optB88-vdW//r2SCAN+rVV10 predicts that the reaction N-H* + Hf(NMe2)4 → N-Hf(NMe2)3* + HNMe2 (Hf(NMe2)4 = tetrakis(dimethylamido)hafnium) on aminated monoclinic HfO2(001), with 3.8 bridging NH2 and 3.8 bridging OH per nm² (1.06 nm² cell) (remark: r2SCAN+rVV10 missed its lab check on barriers; the slab has a lower form) has a ΔE‡ relative to the separated reactants of -0.74 eV.
transition-state theory on optB88-vdW//r2SCAN+rVV10 predicts that the reaction [C3H5O]* + Hf(NMe2)4 → NMe2* + [C3H5O]Hf(NMe2)3 (Hf(NMe2)4 = tetrakis(dimethylamido)hafnium) at a full inhibitor layer of acetone (bound by acetone → C3H5O* + ½ H2; 4.7 per nm²) on clean (110) surface of tungsten (1.48 nm² cell, gas at 10 Pa) (remark: not checked against measurements; with estimated vibrations) has an Arrhenius activation energy of the reaction from the adsorbed state at 250 °C of 1.83 eV, a lg(k/s⁻¹) for the reaction starting from the adsorbed state, 250 °C of -9.2, a log10(k$_{rev}$/s⁻¹) at 250 °C of -0.7, an Arrhenius-form activation energy for release of the gaseous product from the surface at 250 °C of 1.24 eV, a log10 of the desorption rate constant of the gaseous product in s⁻¹ at 250 °C of 10.9 and a decadic logarithm of the reaction probability per incident molecule at 250 °C of -20.1.
transition-state theory on r2SCAN+rVV10 predicts that the reaction Hf(NMe2)4 → C8H23HfN4* + H* (by C-H scission; Hf(NMe2)4 = tetrakis(dimethylamido)hafnium) at a full inhibitor layer of benzenethiol (bound by PhSH → C6H5S* + ½ H2; 1.9 per nm²), less one molecule per cell, on bare Ru(0001) (1.57 nm² cell, gas at 10 Pa) (remark: not checked against measurements; assumes that the H is carried off; with estimated vibrations) has a base-10 logarithm of the per-site net rate in s⁻¹ at 150 °C, assuming no competing reactions of 4.1, a base-10 logarithm of the per-site net rate in s⁻¹ at 250 °C, assuming no competing reactions of 4.1 and a base-10 logarithm of the per-site net rate in s⁻¹ at 350 °C, assuming no competing reactions of 4.0.
rev-vdW-DF2//r2SCAN+rVV10 predicts that bis(ethylcyclopentadienyl)ruthenium adsorbed on a full inhibitor layer of 1,3-diisopropylimidazol-2-ylidene (bound by IiPr → C9H15N2* + ½ H2; 1.7 per nm²), less one molecule per cell, on clean (100) surface of TiN (1.78 nm² cell) (remark: not checked against measurements; its electronic state is in doubt) has an energy of molecular adsorption, with negative values meaning bound of -0.98 eV.
transition-state theory on optB88-vdW//r2SCAN+rVV10 gives the reaction [C8H17O3P]H* + Hf(NMe2)4 → [C8H17O3P]Hf(NMe2)3* + HNMe2 (Hf(NMe2)4 = tetrakis(dimethylamido)hafnium) at a full inhibitor layer of octylphosphonic acid (bound by OctPO3H2 + OH* → PC8H18O3* + H2O; 4.1 per nm²), less one molecule per cell, on amorphous SiO2 with 4.1 OH per nm² (1.45 nm² cell, gas at 10 Pa) (remark: not checked against measurements; one patch of a glass that a learned potential made; the reference layer relaxed to a lower form; the separated products may be too high; the slab has a lower form; with estimated vibrations) an Arrhenius-form activation energy for release of the gaseous product from the surface at 250 °C of 0.67 eV and a log10 of the desorption rate constant of the gaseous product in s⁻¹ at 250 °C of 8.0.
r2SCAN+rVV10 predicts that the reaction HfCp(NMe2)3 → C11H22HfN3* + H* (by C-H scission; HfCp(NMe2)3 = (cyclopentadienyl)tris(dimethylamido)hafnium) at a full inhibitor layer of butanoic acid (bound by nPrCOOH → C4H7O2* + ½ H2; 6.1 per nm²), less one molecule per cell, on clean (111) surface of copper (1.48 nm² cell) (remark: not checked against measurements; a product has no bond to the surface, and might desorb; the inhibitors move aside, over an unknown barrier) has a ΔE, separated reactants → adsorbed products of 0.75 eV.